First-principles data

monoclinic Ag3OsBr2F6 (space group No. 12) | DFT-r2SCAN | principal EFG component Vzz at the Br site: 15.7 ×10²¹ V/m² | EFG asymmetry parameter η at the Br site: 0.68 | Br NQCC (absolute value): 117 MHz | position of the highest-frequency peak in the bromine NQR spectrum: 62.9 MHz
tetragonal Zr2Ti5Ni2Al (space group No. 127) | DFT-r2SCAN | shortest Ti–Ni bond length: 2.43 Å | shortest Ti–Al bond length: 2.77 Å | shortest Zr–Ni bond length: 2.91 Å
monoclinic BaYAuTe3 (space group No. 11) | r²SCAN+rVV10 | b-axis hole mass mh,b: 0.22 m_0 | hole effective mass at 17° from the normal to the bc plane: 1.1 m_0 | hole effective mass at 17 degrees from the crystallographic c direction: 3.4 m_0
half-Heusler HfIrSb (space group No. 216) | DFT-r2SCAN | energy above hull (E_hull): 0.0 meV per atom | E_coh per atom: 6.39 eV per atom | ρ_calc: 13.09 g cm⁻³ | formation enthalpy with spin-orbit coupling: -1.039 eV per atom
trigonal LiCaAlH6 (space group No. 163) | DFT-r2SCAN | electron DOS effective mass: 0.62 m_0 | Nc at 300 K: 1.2e+19 cm^-3 | energy offset of the second conduction band from the first: 1.06 eV | effective mass of holes: 0.94 m_0 | density of states effective mass of holes: 1.5 m_0 | valence-band effective DOS at 300 K: 4.4e+19 cm^-3
Hf2Pd2AlBi (space group I-42d) | GW (G₀W₀@r²SCAN) | Z_VBM: 0.76 | QP renormalization factor Z_CBM: 0.76
monoclinic SrSn3Se4 (space group No. 6) | r²SCAN+rVV10 | shortest Sn–Se bond length: 2.67 Å | shortest Sr–Se bond length: 3.09 Å
trigonal Li2CeAgBi2 (space group No. 164) | DFT-r2SCAN | shortest Li–Bi bond length: 2.86 Å | shortest Li–Ag bond length: 2.91 Å | shortest Ce–Bi bond length: 3.30 Å
monoclinic Ca6Bi3As (space group No. 14) | r²SCAN+rVV10 | Bi 6s orbital occupancy per atom: 1.8 | centroid of the occupied Bi 6s PDOS (E_VBM = 0): -9.80 eV | Bi 6p orbital occupancy per atom: 4.9 | centroid of the occupied Bi 6p PDOS (E_VBM = 0): -1.18 eV | As 4s orbital occupancy per atom: 1.8 | centroid of the occupied As 4s PDOS (E_VBM = 0): -9.80 eV
monoclinic Li3PaPu2Te6 (space group No. 12) | r²SCAN+rVV10 | shortest Li–Te bond length: 3.03 Å | shortest Pa–Te bond length: 3.09 Å | shortest Pu–Te bond length: 3.15 Å
PbCdF4 (space group P4/mmm) | DFT-r2SCAN | electron DOS effective mass: 0.49 m_0 | Nc at 300 K: 8.6e+18 cm^-3 | energy offset of the second conduction band from the first: 3.53 eV | effective mass of holes: 2.6 m_0 | density of states effective mass of holes: 4.4 m_0 | valence-band effective DOS at 300 K: 2.3e+20 cm^-3
triclinic Ni(UO2)2(PO4)2·12H2O (space group No. 2) | DFT-HSE06 | calculated band gap: 4.23 eV